Simulation summary

[r²SCAN] amorphous InGaZnO4, O atom (neighbours Ga at 1.85 Å (which has 4 O), In at 2.19 Å (6 O), In at 2.23 Å (6 O), In at 2.63 Å (6 O); 3.93 Å from the defect) at an O vacancy (charge +2; the missing O was bonded to 2 Ga and 1 Zn; nearest metals Ga at 2.3 Å, Zn at 2.4 Å, Ga at 2.4 Å, Ga at 3.1 Å and In at 3.5 Å) (remark: not checked against measurements; a learned potential made the glass; without the cell's charged background, about 0.2 eV higher per unit of positive charge; with the core hole its sign may differ): initial-state chemical shift of the O 1s binding energy from its mean in the defect-free film = 0.00 eV, initial-state O 1s core-level binding energy shift relative to the same atom in the defect-free structure = 0.47 eV